Calculated properties

PBEsol predicts that Pb<sub>2</sub>ZrRuO<sub>6</sub> (P4/mmm) has a density of states within about 0.2 eV of the Fermi level of 0.350 states/eV per atom and a spin polarisation near the Fermi level of -3.81 %.